Calculated properties

- Ag2MgSiTe4 (I-42m, no. 121), Ag_Mg + Mg_Ag antisite pair, charge: 0: r²SCAN+rVV10 antisite pair formation energy (nearby sites) 0.10 eV
- YAlGeO5 (Pbam, no. 55), Al_Ge + Ge_Al antisite pair, charge: 0: DFT (r2SCAN) antisite pair formation energy (nearby sites) 0.29 eV
- B20-type manganese monogermanide, Ge_Mn + Mn_Ge antisite pair, charge: 0: DFT (r2SCAN) antisite pair formation energy (nearby sites) 1.64 eV
- BaMgGe (P4/nmm, no. 129), Ba_Mg + Mg_Ba antisite pair, charge: 0: DFT (r2SCAN) antisite pair formation energy (nearby sites) 2.97 eV
- Ti3AlN (Pm-3m, no. 221), Al_Ti + Ti_Al antisite pair, charge: 0: DFT (r2SCAN) antisite pair formation energy (nearby sites) 1.55 eV
- SrSn3 (R-3m, no. 166), Sn_Sr + Sr_Sn antisite pair, charge: 0: DFT (r2SCAN) antisite pair formation energy (nearby sites) 1.38 eV
- D019 WCo3 (P63/mmc), Co and W on each other's sites, charge: 0: DFT (r2SCAN) antisite pair formation energy (nearby sites) 1.74 eV
- bilayer calcium ruthenate (Ca3Ru2O7) (Cmc2_1, no. 36), Ca_Ru + Ru_Ca antisite pair, charge: 0: DFT (r2SCAN) antisite pair formation energy (nearby sites) 2.15 eV
- MgZnS2 (P-4m2), Mg and Zn on each other's sites, charge: 0: DFT (r2SCAN) antisite pair formation energy (nearby sites) -0.05 eV
- Ba3Ta6Si4O26 (P-62m, no. 189), Si_Ta + Ta_Si antisite pair, charge: 0: DFT (r2SCAN) antisite pair formation energy (nearby sites) 3.38 eV
- BaPdGe (P213), Ge and Pd on each other's sites, charge: 0: DFT (r2SCAN) antisite pair formation energy (nearby sites) 1.55 eV
- BiGaTeO6 (P312, no. 149), Ga_Te + Te_Ga antisite pair, charge: 0: DFT (r2SCAN) antisite pair formation energy (nearby sites) 1.92 eV
- TiSi2O6 (Pbca, no. 61), Si_Ti + Ti_Si antisite pair, charge: 0: DFT (r2SCAN) antisite pair formation energy (nearby sites) 0.22 eV
- CaV4O9 (P4/n, no. 85), Ca–V antisite pair, charge: 0: r²SCAN+U (remark: ends as another defect, in which an exchanged atom lies far from the site that it was given) antisite pair formation energy (nearby sites) 3.27 eV
- ZrCu4Ag (F-43m), Ag and Cu on each other's sites, charge: 0: DFT (r2SCAN) antisite pair formation energy (nearby sites) 0.89 eV
- L12 Fe3Ga (Pm-3m, no. 221), Fe_Ga + Ga_Fe antisite pair, charge: 0: DFT (r2SCAN) antisite pair formation energy (nearby sites) 1.33 eV
- Cu5Si2S7 (Cc), Cu and Si on each other's sites, charge: 0: DFT (r2SCAN) antisite pair formation energy (nearby sites) 1.37 eV
- La3CuSnS7 (P6_3, no. 173), Cu_Sn + Sn_Cu antisite pair, charge: 0: DFT (r2SCAN) antisite pair formation energy (nearby sites) 2.58 eV
- barium triselenide (BaSe3) (P-42_1m, no. 113), Ba_Se + Se_Ba antisite pair, charge: 0: r²SCAN+rVV10 (remark: ends as another defect, in which an exchanged atom lies far from the site that it was given) antisite pair formation energy (nearby sites) 3.16 eV
- aluminum diboride (AlB2) (P6/mmm, no. 191), Al_B + B_Al antisite pair, charge: 0: DFT (r2SCAN) (remark: ends as another defect, in which an exchanged atom lies far from the site that it was given) antisite pair formation energy (nearby sites) 6.06 eV
- Cu3Au-type MnNi3, Mn_Ni + Ni_Mn antisite pair, charge: 0: DFT (r2SCAN) antisite pair formation energy (nearby sites) 1.05 eV
- monocalcium aluminate (CaAl2O4) (P2_1/m, no. 11), Al_Ca + Ca_Al antisite pair, charge: 0: DFT (r2SCAN) antisite pair formation energy (nearby sites) 4.54 eV
- InO (I4/mmm), In and O on each other's sites, charge: 0: DFT (r2SCAN) (remark: ends as another defect, in which an exchanged atom lies far from the site that it was given) antisite pair formation energy (nearby sites) 6.96 eV
- Zr2Ni12P7 (P-6, no. 174), Ni_Zr + Zr_Ni antisite pair, charge: 0: DFT (r2SCAN) antisite pair formation energy (nearby sites) 2.16 eV